According to hybrid DFT (HSE06), Au(Ba) in tetragonal perovskite BTO (remark: the perfect host is probably unstable at 0 K; this charge state isn't settled) has a d_min(Au–O), q = +3 of 1.98 Å and an off-centre displacement of the Au atom at charge +3 of 1.45 Å. At the r2SCAN+rVV10 level, the band of the antisymmetric Hf-O stretch of OH bonded to two Hf (mixed with the symmetric Hf-O stretch of OH bonded to two Hf; Hf-O stretch of OH bonded to two Hf; 2 modes per cell) at the reacting site after the step O-H* + O-HfCl3* → (O)2HfCl2* + HCl (earlier: HfCl4 binds at O-H and loses Cl as HCl; one surface proton had also moved) on hydroxylated monoclinic HfO2(001), with 7.6 bridging OH per nm² (1.1 nm² cell) (remark: the product may have lower forms; less sure, as it couples to atoms that were held) shows a fraction of the band's vibrational character from the assigned motion of 45 %. At the HISS level, interstitial H in amorphous In-Zn oxide (In:Zn = 5:1) (mean over samples, Fermi level at the conduction band minimum, against ½H2) (remark: a learned potential made the glass; the activation energy is too high, to judge by measurements; some of HISS's saddles weren't converged) shows a ΔE_f(min) + ΔE_m(long-range) for charge state +1 of 0.00 eV. At the PBEsol on rescaled r2SCAN geometries level, the Mn_Mo-N_i pair in cubic molybdenum (Im-3m) (108-site supercell, pair separation 2.16 Å, 4 common host neighbors, N coordinated by 5 Mo) (remark: not checked against measurements; the functionals find different magnetic states; the interaction reaches far, so further shells and periodic images may matter) shows an E_bind (> 0 attractive, < 0 repulsive) of 0.097 eV. According to r2SCAN+rVV10, a loss peak (mostly the O-H stretch of hydrogen-bonded OH bonded to three Al) in the infrared difference spectrum (after less before, reacting groups only, field normal to the surface, 20 cm-1 line width) of the step O-H* + HfCl4 → O-HfCl3* + HCl on amorphous Al2O3 surface model (OH coverage = 7.2 nm⁻²) (A_cell = 1.1 nm²) (remark: such values missed their lab check in r2SCAN+rVV10; one small patch, and a learned potential made the glass; other bonds also changed, which the equation doesn't show; the product may have lower forms) has a harmonic vibrational wavenumber ν̃ of 2180 cm-1. According to rev-vdW-DF2, SiH2I2(ad) → SiH2I(ad) + I(ad) on Ni/Si-terminated NiSi(111) precovered with PF3 at 2.6 × 10¹⁴ cm⁻² (lateral cell area: 1.16 nm²) (remark: this method missed its lab check on clean surfaces' barriers; it may split as it lands; the layer rearranges into a higher form than its reference, and a lower one may exist) has an intrinsic activation energy of the surface step, from the adsorbed reactant of 0.54 eV. According to harmonic transition-state theory on optB88-vdW//rev-vdW-DF2, Al(N(CH3)2)(Cp)_ads → Al(Cp)_ads + N(CH3)2_ads on RuAl(110) (Al/Ru termination, Cp = cyclopentadienyl) (remark: the same calculation in rev-vdW-DF2 missed its lab check on barriers; an adsorbate's ring lies on the surface, and has nearly left its metal; the saddle has no imaginary mode on a rigid slab; a much lower path may exist) has a log₁₀ of the forward rate constant k_f (s⁻¹) at 200 °C of 2.1, a log₁₀ of the forward rate constant k_f (s⁻¹) at 300 °C of 4.1, a log₁₀ of the forward rate constant k_f (s⁻¹) at 400 °C of 5.4 and a log10 of the reverse rate coefficient in s⁻¹ per surface site at 300 °C, for unit coverages of the reacting species of 9.0. At the RPBE on rescaled PBEsol geometries level, a suspended (0001)-oriented film, 1.19 nm in thickness, of hexagonal cobalt (P63/mmc) (thickness: 6 atomic layers, top-side adsorbate: ordered Cl at 9.6 atoms/nm², temperature: 300 K, transport direction: [1-100]) (remark: not checked against measurements; the adsorbed atoms are so close that they probably repel and overlap) shows a ballistic electrical conductance per unit width with a rigid -0.2 eV shift of the Fermi level of 15.4 G₀/nm, a ballistic electrical conductance per unit width with a rigid -0.1 eV shift of the Fermi level of 15.7 G₀/nm, a ballistic electrical conductance per unit width with a rigid +0.1 eV shift of the Fermi level of 16.3 G₀/nm and a ballistic electrical conductance per unit width with a rigid +0.2 eV shift of the Fermi level of 17.2 G₀/nm.